Simulation summary

compound, space group, system, theory, remark, result, experiment
orthorhombic HgS, #31, -, LDA, -, calculated lowest direct bandgap 0.703 eV, HgS (P3121): band gap = 2.0 eV (red form)
trigonal BaMgAg2In2, #164, -, PBEsol, -, N(E) within ~0.4 eV of EF 0.496 states/eV per atom; Hill shear modulus 24.13 GPa; Young's modulus (Voigt–Reuss–Hill average) 62.53 GPa; elastic stiffness coefficient c11 100.9 GPa; elastic stiffness coefficient c12 40.38 GPa; elastic stiffness coefficient c13 28.61 GPa, -
Ta2CN, P-6m2, "Ti substituting for Ta (site 1 of 4), 12.5% Ti", OFR2, -, N(E) within ~0.4 eV of EF 0.520 states/eV per atom; spin polarization near the Fermi level 3.11 %; total magnetic moment per cell 1.151 Bohr magnetons; max. atomic spin moment ms 0.622 Bohr magnetons, -
rhombohedral LaFe, #166, "(11-20)-oriented surface, 3.9 Å film", HSE06, doubtful: the result may owe much to the strain of another method's geometry, max. atomic spin moment ms 2.505 Bohr magnetons, -
trigonal ordered Cd0.5Hg0.5Te, #156, "Bi_{Te} center (site 4 of 6), 1 in 24", HSE06, doubtful, total magnetic moment per cell 0.000 Bohr magnetons; max. atomic spin moment ms 0.000 Bohr magnetons, -
alpha-GaBr2, -, "(001)-oriented surface, 15.0 Å film", HSE06, -, ionisation energy 7.28 eV, -
monoclinic LuSc3Ge4, #8, -, r2SCAN, -, N(E) within ~0.4 eV of EF 0.458 states/eV per atom; Hill shear modulus 62.91 GPa; Young's modulus (Voigt–Reuss–Hill average) 154.7 GPa; alloy formation enthalpy from the Cmcm parent compounds ScGe and LuGe 6.988 meV atom⁻¹; ν_VRH 0.230; isotropic aggregate VP 5.305 km/s, -
Pt4Pd3Ni, C2/m, -, r2SCAN, -, N(E) within ~0.4 eV of EF 1.206 states/eV per atom; spin polarization near the Fermi level -21.02 %; max. atomic spin moment ms 1.172 Bohr magnetons, -